First-principles data

When an Au vacancy in AuCl (space group I4_1/amd, No. 141) (in equilibrium with the competing phases the host would decompose into) is calculated with r²SCAN+rVV10 with HSE06 band edges (remark: further charges may be stable), the E_form at the VBM (q = 0) is 0.61 eV and the E_form at the VBM (q = -1) is 0.88 eV.
When the (102) face of Rb2In3 (space group I4/mmm, No. 139) (RbIn2 termination above Rb2In2) is calculated with r2SCAN, the outward relaxation of surface Rb atoms relative to the slab center is 0.00 Å.
We ran HSE06 on the complex formed by a substitutional C impurity and a substitutional In impurity in Si and found that its defect magnetic moment μ in the q = 0 state is 1 μ_B and its defect magnetic moment μ in the q = -1 state is 0 μ_B.
We ran r2SCAN on the (101) face of BaRu2P2 (space group I4/mmm, No. 139) (P termination above Ru) and found that its direction-averaged surface stress (tensile positive) is 0.9 N/m.
When a random alloy of Hg0.733V0.267Se (space group F-43m) is calculated with r²SCAN+rVV10, the average nearest-neighbor distance d(Hg–Se) is 2.68 Å and the average nearest-neighbor distance d(V–Se) is 2.49 Å.
We ran r2SCAN on the (100) face of NiPt3 (space group P4/mmm, No. 123) (half a layer of Pt termination above NiPt) and found that its WF is 5.10 eV.
We ran r²SCAN with HSE06 band edges on substitutional F on the S site in LaGaOS2 (space group Pbcm, No. 57) (4d (0.34, 0.51, 0.25), growth limit minimizing the defect's ΔH_f) and found that its defect formation energy E^f for a mid-gap Fermi level is 0.86 eV.
When a neutral Pb vacancy in beta-PbO (μ_Pb at the Pb-rich limit) is calculated with r²SCAN+rVV10, the net moment change is 0.0 μ_B.
When interstitial N in cubic antiperovskite Ca3BiN is calculated with r²SCAN with HSE06 band edges, the number of unpaired electrons in the +1 charge state is 2, the number of unpaired electrons in the 0 charge state is 1 and the number of unpaired electrons in the -1 charge state is 0.00.
When the (111) surface of ScV2Al20 (space group Fd-3m) (ending in Sc over 3 Al) is calculated with r2SCAN, the WF is 4.12 eV.
When the (100) surface of HfTiO4 (space group I-4m2) (ending in HfTiO4 over HfTiO4, from the bulk band edges) is calculated with HSE06, the valence band maximum below the vacuum level is 7.57 eV.
When the (11-21) surface of BaPt3Au2 (space group P6/mmm) (ending in half a plane of Pt over BaPt2Au2) is calculated with r2SCAN, the WF is 4.28 eV.
We ran r²SCAN with HSE06 band edges on substitutional Tm on the Ag site in AgZn2InS4 (space group I-42m, No. 121) (in the growth limit that most favours this defect) (remark: further charges may be stable) and found that its defect formation energy E^f for a mid-gap Fermi level is 1.79 eV.
We ran r2SCAN on a neutral Ga vacancy in Sr3Ga3SbSi2O14 (space group P321, No. 150) (μ_Ga at the Ga-rich limit) and found that its formation enthalpy is 10.23 eV.
We ran r2SCAN on the (0001) surface of ZnFeIrO6 (space group P-31c) (ending in half a plane of Zn over 3 O) and found that its theoretical E_g(surface) is 0.23 eV.
When the (11-1) face of AgPdZr2F11 (space group C2/m, No. 12) (F termination above F, from the bulk band edges) is calculated with r2SCAN, the E_vac − E_CBM is 6.14 eV.